[PBE0] Al4S4IClBr2 (P1, #1) (remark: doubtful: it includes the strain energy of another functional's geometry): enthalpy of mixing ΔH_mix from the Cm end members Al2S2ClBr and Al2S2IBr = -4.766 meV atom⁻¹